crystal	symmetry	case	method	result
CaC2-I	-	(110) surface, d_slab = 13.5 Å	PBEsol+D3	calculated band-gap energy 1.34 eV
LiCl	P63mc	Te substituting for Cl, 1 in 24	PBE	unit-cell parameter a 3.949 Å; c-axis lattice parameter 6.375 Å; average bond length at the dopant site (4 nearest neighbors) 2.769 Å; relative variation of the volume per atom 2.211 %
HfZr4O10	I4/m, tetragonal	vanadium-on-Hf substitution, on 1 of 4 sublattice sites	PBE	calculated widest DOS gap near the Fermi level EF 0.959 eV; calculated electronic gap between occupied and empty levels 0.103 eV
CoNiAl	P3m1, trigonal	(11-20) surface, d_slab = 3.9 Å	EAM (force field)	surface formation energy 2.90 J m⁻²